DFT results

Nb3Se2Te4 (P3m1); rVV10; volume: 26.9 Å3/atom
TaRu5Si4 (P4/mmm), at 2 GPa; r²SCAN; frequency of the lowest Γ-point optical mode (negative values denote imaginary frequencies): 27.39 1/cm
La4N2Te3 (C2/c); PET-OMAD-S (machine-learned potential); frequency of the lowest Γ-point optical mode (negative values denote imaginary frequencies): 45.80 1/cm
CaMgAu2 (P4/mmm); HSE; enthalpy of formation: -0.64 eV/atom
Sr2IrNiO6 (I4/m); optB86b-vdW; density of states N(E) averaged over approximately E_F ± 0.2 eV: 0.413 states/eV per atom; degree of spin polarisation around E_F: 28.47 %; largest atomic spin magnetic moment: 1.638 μB
SnPtS4 (P2/m); GGA-PBEsol; density of states N(E) averaged over approximately E_F ± 0.2 eV: 0.110 states/eV per atom; polycrystalline shear modulus in the Voigt-Reuss-Hill approximation: 24.89 GPa; aggregate Young's modulus Y (VRH): 68.54 GPa; isotropic Poisson ratio (VRH): 0.377; polycrystalline longitudinal sound velocity: 4.524 km/s; speed of sound (shear waves, polycrystal): 2.010 km/s
LiAsCO (Cmcm); r²SCAN+D3(BJ); enthalpy of formation: -0.53 eV/atom
Ga2InAsS3 (Cm); r²SCAN; electron band mass: 0.16 m0
CdAl2S4 (P-42m); HSE; mass density: 3.082 g/cm^3; ⟨d_NN⟩: 2.309 angstrom; cell parameter a: 5.204 angstrom; c: 5.861 angstrom; ⟨d⟩ from the Cd site to its 4 NNs: 2.531 angstrom [experiment: CdAl2S4 (defect chalcopyrite, I-4): density 3.04 g/cm³ (298 K)]
ZrNb2Si2 (P4/mbm); PET-OMAD-S (machine-learned potential); volume: 16.4 Å3/atom
TaNbZn (P4/nmm); GGA-PBEsol; volume: 16.6 Å3/atom
B2 CoAl (Pm-3m), applied [110]–[001] shear of +3.6%; HSE (remark: without LO-TO splitting); highest Γ-point phonon frequency: 369 1/cm
Mg5HgO6 (C2/m); SevenNet-l3i5 (machine-learned potential); frequency of the lowest Γ-point optical mode (negative values denote imaginary frequencies): 113.2 1/cm
Mg3Rh2Ir (Cmmm); r²SCAN; volume: 14.8 Å3/atom
HfRu2Ge (Fm-3m); GGA-PBEsol; volume: 14.8 Å3/atom
Cs2ZnPbCl6 (Fm-3m); HSE; enthalpy of formation: -1.60 eV/atom